Calculated properties

Formula & Case & Method & Remark & Result \\
\hline
isolated neutral Pd–Pd atom pair & lowest electronic state found, head-on collision, by centre-of-mass energy & scalar-relativistic ωB97M-V & not checked against measurements & apsis of the collision at 1 eV 2.086 Å; apsis of the collision at 3 eV 1.926 Å; apsis of the collision at 10 eV 1.681 Å; apsis of the collision at 30 eV 1.445 Å; apsis of the collision at 100 eV 1.172 Å; apsis of the collision at 300 eV 0.927 Å \\
an isolated pair of neutral O and S atoms & lowest electronic state found, head-on collision, by centre-of-mass energy & scalar-relativistic Hartree-Fock & not checked against measurements & apsis of the collision at 1000 eV 0.3307 Å; apsis of the collision at 3000 eV 0.200 Å \\
two-atom system of uncharged Br and Sb in free space & lowest electronic state found, head-on collision, by centre-of-mass energy & scalar-relativistic r2SCAN & not checked against measurements & apsis of the collision at 1000 eV 0.677 Å; apsis of the collision at 3000 eV 0.4763 Å \\
two-atom system of uncharged F and Cr in free space & lowest electronic state found, head-on collision, by centre-of-mass energy & scalar-relativistic MP2 & not checked against measurements & apsis of the collision at 1000 eV 0.3867 Å \\
an isolated pair of neutral Rb and Hg atoms & lowest electronic state found, head-on collision, by centre-of-mass energy & scalar-relativistic PBE0 & not checked against measurements & apsis of the collision at 1000 eV 0.719 Å; apsis of the collision at 3000 eV 0.523 Å \\
two-atom system of uncharged N and Mo in free space & lowest electronic state found, head-on collision, by centre-of-mass energy & scalar-relativistic Hartree-Fock & not checked against measurements & apsis of the collision at 1 eV 1.453 Å; apsis of the collision at 3 eV 1.348 Å; apsis of the collision at 10 eV 1.196 Å; apsis of the collision at 30 eV 1.026 Å; apsis of the collision at 100 eV 0.824 Å; apsis of the collision at 300 eV 0.630 Å \\
two-atom system of uncharged Se and Ag in free space & lowest electronic state found, head-on collision, by centre-of-mass energy & scalar-relativistic LDA & not checked against measurements & apsis of the collision at 1000 eV 0.645 Å; apsis of the collision at 3000 eV 0.4628 Å \\
an isolated pair of neutral Zr and Mo atoms & lowest electronic state found, head-on collision, by centre-of-mass energy & scalar-relativistic PBE0 & not checked against measurements & apsis of the collision at 1000 eV 0.661 Å; apsis of the collision at 3000 eV 0.4702 Å \\
two-atom system of uncharged Rb and Nb in free space & lowest electronic state found, head-on collision, by centre-of-mass energy & scalar-relativistic MP2 & not checked against measurements & apsis of the collision at 10 eV 1.740 Å; apsis of the collision at 30 eV 1.470 Å; apsis of the collision at 100 eV 1.169 Å; apsis of the collision at 300 eV 0.905 Å; apsis of the collision at 1000 eV 0.642 Å; apsis of the collision at 3000 eV 0.4615 Å \\
two-atom system of uncharged Ne and Co in free space & lowest electronic state found, head-on collision, by centre-of-mass energy & scalar-relativistic r2SCAN & not checked against measurements; r2SCAN's free Co atom has a configuration that isn't the lowest in CCSD(T) & apsis of the collision at 1 eV 1.786 Å; apsis of the collision at 3 eV 1.550 Å; apsis of the collision at 10 eV 1.294 Å; apsis of the collision at 30 eV 1.070 Å; apsis of the collision at 100 eV 0.818 Å \\
two-atom system of uncharged Ne and P in free space & lowest electronic state found, head-on collision, by centre-of-mass energy & scalar-relativistic MP2 & not checked against measurements & apsis of the collision at 1000 eV 0.3496 Å; apsis of the collision at 3000 eV 0.2146 Å \\
two-atom system of uncharged Zn and Ge in free space & lowest electronic state found, head-on collision, by centre-of-mass energy & scalar-relativistic Hartree-Fock & not checked against measurements & apsis of the collision at 1000 eV 0.569 Å; apsis of the collision at 3000 eV 0.3962 Å \\
two-atom system of uncharged Cu and Kr in free space & lowest electronic state found, head-on collision, by centre-of-mass energy & scalar-relativistic Hartree-Fock & not checked against measurements & apsis of the collision at 1000 eV 0.588 Å; apsis of the collision at 3000 eV 0.4089 Å \\
an isolated pair of neutral F and Mg atoms & lowest electronic state found, head-on collision, by centre-of-mass energy & scalar-relativistic ωB97M-V & not checked against measurements & apsis of the collision at 1 eV 1.298 Å; apsis of the collision at 3 eV 1.249 Å; apsis of the collision at 10 eV 1.138 Å; apsis of the collision at 30 eV 0.979 Å; apsis of the collision at 100 eV 0.717 Å; apsis of the collision at 300 eV 0.4919 Å \\
two-atom system of uncharged P and Hf in free space & lowest electronic state found, head-on collision, by centre-of-mass energy & scalar-relativistic PBE0 & not checked against measurements; lacks spin-orbit coupling, which matters here & apsis of the collision at 1 eV 1.728 Å; apsis of the collision at 3 eV 1.668 Å; apsis of the collision at 10 eV 1.523 Å; apsis of the collision at 30 eV 1.309 Å; apsis of the collision at 100 eV 1.040 Å; apsis of the collision at 300 eV 0.801 Å \\
two-atom system of uncharged K and Fe in free space & lowest electronic state found, head-on collision, by centre-of-mass energy & scalar-relativistic CCSD(T) & not checked against measurements & apsis of the collision at 1 eV 2.121 Å; apsis of the collision at 3 eV 1.805 Å; apsis of the collision at 10 eV 1.469 Å; apsis of the collision at 30 eV 1.192 Å; apsis of the collision at 100 eV 0.909 Å; apsis of the collision at 300 eV 0.694 Å \\
an isolated pair of neutral S and Bi atoms & lowest electronic state found, head-on collision, by centre-of-mass energy & scalar-relativistic LDA & not checked against measurements & apsis of the collision at 300 eV 0.860 Å; apsis of the collision at 1000 eV 0.617 Å; apsis of the collision at 3000 eV 0.4295 Å \\
two-atom system of uncharged N and Se in free space & lowest electronic state found, head-on collision, by centre-of-mass energy & scalar-relativistic MP2 & not checked against measurements & apsis of the collision at 3000 eV 0.2475 Å \\
two-atom system of uncharged Au and Bi in free space & lowest electronic state found, head-on collision, by centre-of-mass energy & scalar-relativistic CCSD(T) & not checked against measurements & apsis of the collision at 300 eV 1.073 Å \\
an isolated pair of neutral B and Tl atoms & lowest electronic state found, head-on collision, by centre-of-mass energy & scalar-relativistic r2SCAN & not checked against measurements & apsis of the collision at 300 eV 0.648 Å; apsis of the collision at 1000 eV 0.4346 Å; apsis of the collision at 3000 eV 0.2837 Å \\
an isolated pair of neutral Mg and Au atoms & lowest electronic state found, head-on collision, by centre-of-mass energy & scalar-relativistic PBE0 & not checked against measurements & apsis of the collision at 1000 eV 0.556 Å; apsis of the collision at 3000 eV 0.385 Å \\
an isolated pair of neutral Y and Ir atoms & lowest electronic state found, head-on collision, by centre-of-mass energy & scalar-relativistic CCSD(T) & not checked against measurements; less sure, as one determinant describes the pair poorly & apsis of the collision at 1000 eV 0.712 Å \\
an isolated pair of neutral F and Te atoms & lowest electronic state found, head-on collision, by centre-of-mass energy & scalar-relativistic LDA & not checked against measurements & apsis of the collision at 1000 eV 0.4858 Å; apsis of the collision at 3000 eV 0.3189 Å \\
two-atom system of uncharged Ca and Sc in free space & lowest electronic state found, head-on collision, by centre-of-mass energy & scalar-relativistic CCSD(T) & not checked against measurements; less sure, as one determinant describes the pair poorly & apsis of the collision at 3 eV 2.090 Å \\
two-atom system of uncharged Zn and Te in free space & lowest electronic state found, head-on collision, by centre-of-mass energy & scalar-relativistic MP2 & not checked against measurements & apsis of the collision at 1 eV 1.903 Å; apsis of the collision at 3 eV 1.791 Å; apsis of the collision at 10 eV 1.594 Å; apsis of the collision at 30 eV 1.365 Å; apsis of the collision at 100 eV 1.104 Å; apsis of the collision at 300 eV 0.881 Å \\
an isolated pair of neutral Os and Pt atoms & lowest electronic state found, head-on collision, by centre-of-mass energy & scalar-relativistic MP2 & not checked against measurements; lacks spin-orbit coupling, which matters here; less sure, as one determinant describes the pair poorly & apsis of the collision at 1 eV 1.818 Å \\
an isolated pair of neutral Li and Ca atoms & lowest electronic state found, head-on collision, by centre-of-mass energy & scalar-relativistic CCSD(T) & not checked against measurements & apsis of the collision at 1 eV 2.318 Å; apsis of the collision at 3 eV 1.809 Å; apsis of the collision at 10 eV 1.280 Å; apsis of the collision at 30 eV 0.964 Å; apsis of the collision at 100 eV 0.644 Å; apsis of the collision at 300 eV 0.4198 Å \\
two-atom system of uncharged Zn and As in free space & lowest electronic state found, head-on collision, by centre-of-mass energy & scalar-relativistic ωB97M-V & not checked against measurements & apsis of the collision at 1 eV 1.946 Å; apsis of the collision at 3 eV 1.757 Å; apsis of the collision at 10 eV 1.514 Å; apsis of the collision at 30 eV 1.268 Å; apsis of the collision at 100 eV 1.006 Å; apsis of the collision at 300 eV 0.798 Å \\
two-atom system of uncharged P and K in free space & lowest electronic state found, head-on collision, by centre-of-mass energy & scalar-relativistic r2SCAN & not checked against measurements & apsis of the collision at 1 eV 2.097 Å; apsis of the collision at 3 eV 1.843 Å; apsis of the collision at 10 eV 1.500 Å; apsis of the collision at 30 eV 1.231 Å; apsis of the collision at 100 eV 0.957 Å; apsis of the collision at 300 eV 0.679 Å \\
two-atom system of uncharged Ne and Pb in free space & lowest electronic state found, head-on collision, by centre-of-mass energy & scalar-relativistic PBE0 & not checked against measurements; lacks spin-orbit coupling, which matters here & apsis of the collision at 1 eV 2.108 Å; apsis of the collision at 3 eV 1.839 Å; apsis of the collision at 10 eV 1.546 Å; apsis of the collision at 30 eV 1.289 Å; apsis of the collision at 100 eV 1.019 Å \\
two-atom system of uncharged C and Fe in free space & lowest electronic state found, head-on collision, by centre-of-mass energy & scalar-relativistic ωB97M-V & not checked against measurements & apsis of the collision at 1000 eV 0.3351 Å; apsis of the collision at 3000 eV 0.2076 Å \\
two-atom system of uncharged Rh and In in free space & lowest electronic state found, head-on collision, by centre-of-mass energy & scalar-relativistic CCSD(T) & not checked against measurements & apsis of the collision at 1 eV 1.932 Å; apsis of the collision at 3 eV 1.849 Å; apsis of the collision at 10 eV 1.683 Å; apsis of the collision at 30 eV 1.475 Å; apsis of the collision at 100 eV 1.208 Å; apsis of the collision at 300 eV 0.951 Å \\